Computed values

1. In-Zn-O in the amorphous phase (In:Zn at. ratio 1:3), In atom (bonded to 4 O; to 5 O without the defect; 2.16 Å from the defect) at an O vacancy holding two H (charge +2; as one H on metal and a hydroxyl; the missing O was bonded to 3 In and 1 Zn; nearest metals Zn at 2.1 Å, In at 2.1 Å, In at 2.2 Å, In at 2.7 Å and Zn at 2.8 Å): LAK on r2SCAN geometries (remark: such values missed their lab check, which had only other elements; a learned potential made the glass) ¹¹⁵In C_Q -273 MHz
2. amorphous multicomponent oxide with In, Ga and Zn cations in a mole ratio of 4:2:3, In atom (bonded to 5 O; 3.86 Å from the defect) at an O vacancy holding two H (charge +2; as one H on metal and a hydroxyl; the missing O was bonded to 3 In; nearest metals In at 2.1 Å, In at 2.5 Å, Zn at 2.8 Å, In at 2.9 Å and Zn at 3.4 Å): LAK on r2SCAN geometries (remark: such values missed their lab check, which had only other elements; a learned potential made the glass) ¹¹⁵In C_Q 162 MHz